crystal; case; functional; remark; Et − Ev (0/-2), a-HfO2 [eV]
near-interfacial O_i defect in an a-HfO2/a-Al2O3 stack; in amorphous HfO2, 5.8 Å away from interface 1, relaxed coordination 3 × Hf + 1 × O in charge state +2 and 4 × Hf in charge state -2; TASK; "one site in one model; the glass itself may hold the carrier; includes a wider rearrangement of the stack; the defect moves or rebonds away from this site; not converged with the cell's size; its depth differs with its charge; the same calculation in HSE06 missed its lab check"; 0.43